{"compound": "GaAlTeSSe", "space_group": "Pc", "system": "under +3.38% shear between [100] and [010]", "method": "GLLB-SC", "mean electron effective mass [electron masses]": 0.90}